Calculated properties

Calculations on Hf2VRu5B2 in P4/mbm with r²SCAN yield a distance between the nearest ruthenium and boron atoms of 2.21 Å, a distance between the nearest vanadium and ruthenium atoms of 2.58 Å and a distance between the nearest hafnium and boron atoms of 2.64 Å.

Calculations on Pd$_{2}$Cu$_{6}$Ge in #12 with r²SCAN yield a Cu–Cu nearest-neighbor distance of 2.41 Å, a distance between the nearest copper and germanium atoms of 2.43 Å and a distance between the nearest palladium and germanium atoms of 2.50 Å.

Calculations on KNi$_{2}$(SeO$_{4}$)$_{2}$(OH)·H$_{2}$O in #8 with r²SCAN+U yield a distance between the nearest hydrogen and oxygen atoms of 0.97 Å, a distance between the nearest selenium and oxygen atoms of 1.62 Å, a distance between the nearest nickel and oxygen atoms of 2.00 Å and a distance between the nearest potassium and oxygen atoms of 2.71 Å.

With r²SCAN, we obtain for ThOs$_{2}$Ge$_{2}$ in #139 a distance between the nearest osmium and germanium atoms of 2.46 Å and a distance between the nearest thorium and osmium atoms of 3.28 Å.

Calculations on TaCrP4 in Cm with r²SCAN yield a P–P nearest-neighbor distance of 2.21 Å, a distance between the nearest chromium and phosphorus atoms of 2.39 Å and a distance between the nearest tantalum and phosphorus atoms of 2.54 Å.

With r²SCAN, we obtain for Y$_{2}$CuAg in #38 a distance between the nearest copper and silver atoms of 2.83 Å, a distance between the nearest yttrium and silver atoms of 2.96 Å and a distance between the nearest yttrium and copper atoms of 2.97 Å.

Calculations on BaMg$_{6}$Cd$_{2}$ in #123 with r²SCAN yield a Cd–Cd nearest-neighbor distance of 2.89 Å, a distance between the nearest magnesium and cadmium atoms of 2.92 Å, a Mg–Mg nearest-neighbor distance of 3.11 Å and a distance between the nearest barium and cadmium atoms of 3.72 Å.

With r²SCAN, we obtain for Ba2SrCa in Cmmm a distance between the nearest barium and calcium atoms of 4.16 Å and a Sr–Sr nearest-neighbor distance of 4.18 Å.

With r²SCAN+rVV10, we obtain for In$_{5}$Te$_{3}$ in #63 a distance between the nearest indium and tellurium atoms of 3.04 Å.

Calculations on K$_{4}$Ce$_{3}$HfSe$_{8}$ in #166 with r²SCAN+rVV10 yield a distance between the nearest hafnium and selenium atoms of 2.75 Å, a distance between the nearest cerium and selenium atoms of 2.97 Å and a distance between the nearest potassium and selenium atoms of 3.23 Å.

Calculations on CsLi$_{2}$TaSe$_{4}$ in #40 with r²SCAN+rVV10 yield a distance between the nearest tantalum and selenium atoms of 2.37 Å, a distance between the nearest lithium and selenium atoms of 2.57 Å and a distance between the nearest cesium and selenium atoms of 3.74 Å.

Calculations on Rb$_{6}$MnP$_{4}$ in #186 with r²SCAN+rVV10 yield a distance between the nearest manganese and phosphorus atoms of 2.22 Å and a distance between the nearest rubidium and phosphorus atoms of 3.35 Å.